First-principles data

SrAl2ZrO6 in I-42m
functional: rSCAN
electron effective mass: 1.28 m_0

K4AgAuBi2 in C2/m, (100) plane strained biaxially by -1%
functional: r2SCAN meta-GGA
hole conductivity effective mass (directional harmonic mean): 1.291 m_0
elastic strain energy: 0.607 meV atom⁻¹
mean in-plane stress (negative in compression): -0.266 GPa

NaLiNb2O6 in R3, -2.4% uniaxial deformation along [0001]
functional: GLLB-SC
electron effective mass: 1.68 m_0

Pb4SOSeTe in Pm
functional: rVV10
remark: doubtful
hole conductivity effective mass (directional harmonic mean): 0.275 m_0